crystal; symmetry; method; computed E_gap [eV]
GaYN2; Cm; GW (G0W0 from PBE); 2.30
Ca2TiSnO6; P4/mmm; PW91; 1.76